DFT results

| Formula | Case | Theory | Ba local moment for q = +1 (PAW sphere) [Bohr magnetons] |
|---|---|---|---|
| zircon (ZrSiO4) | Ba_Si center | r²SCAN | 0.06 |